{"compound": "surface reaction AlH2(CH3)_ads → AlH2_ads + CH3_ads at the Al/Sc-terminated (111) surface of Al3Sc", "method": "rev-vdW-DF2", "Al-C bond length in the transition state (breaking bond) [Å]": 2.40, "magnitude of the imaginary vibrational wavenumber at the saddle point, slab kept rigid [cm⁻¹]": 203, "q_Bader(ads) at the TS [e]": -0.89, "ZPE difference between transition state and initial state [eV]": -0.02}
{"compound": "dissociation of Al(CH3CH(CH2)CH3)2Br* into Al(CH3CH(CH2)CH3)Br* and CH3CH(CH2)CH3* on Al-terminated γ-TiAl(110)", "method": "rev-vdW-DF2", "Al-C bond length in the transition state (breaking bond) [Å]": 2.56, "magnitude of the imaginary vibrational wavenumber at the saddle point, slab kept rigid [cm⁻¹]": 88, "q_Bader(ads) at the TS [e]": -1.20, "ZPE difference between transition state and initial state [eV]": -0.02}
{"compound": "the reaction Al(C2H5)Cl2* → AlCl2* + C2H5* on Al-terminated RuAl(100)", "method": "rev-vdW-DF2", "Al-C bond length in the transition state (breaking bond) [Å]": 3.50, "magnitude of the imaginary vibrational wavenumber at the saddle point, slab kept rigid [cm⁻¹]": 28, "q_Bader(ads) at the TS [e]": -1.86, "ZPE difference between transition state and initial state [eV]": -0.03}
{"compound": "*Al(CH3)3F + *TiF3 → *Al(CH3)2F + *Ti(CH3)F3 on Al-terminated Al3Ti(110)", "method": "rev-vdW-DF2", "Al-C bond length in the transition state (breaking bond) [Å]": 2.14, "carbon-titanium distance in the activated complex (bond being formed) [Å]": 3.66, "magnitude of the imaginary vibrational wavenumber at the saddle point, slab kept rigid [cm⁻¹]": 223, "q_Bader(ads) at the TS [e]": -2.24, "ZPE difference between transition state and initial state [eV]": -0.01}
{"compound": "reaction Al(C2H5)2(Cp)* → Al(C2H5)2* + (Cp)* on Al/Rh-terminated RhAl(110)", "method": "rev-vdW-DF2", "Al-C bond length in the transition state (breaking bond) [Å]": 3.21, "magnitude of the imaginary vibrational wavenumber at the saddle point, slab kept rigid [cm⁻¹]": 126, "q_Bader(ads) at the TS [e]": 0.24, "ZPE difference between transition state and initial state [eV]": -0.05}
{"compound": "the reaction Al(CH2CHCH2)(CH3)2* → Al(CH2CHCH2)(CH3)* + CH3* on Al/Co-terminated CoAl(110)", "method": "rev-vdW-DF2", "remark": "the path may not begin at the reactant's pose", "Al-C bond length in the transition state (breaking bond) [Å]": 2.36, "magnitude of the imaginary vibrational wavenumber at the saddle point, slab kept rigid [cm⁻¹]": 166, "q_Bader(ads) at the TS [e]": -0.24, "ZPE difference between transition state and initial state [eV]": -0.03}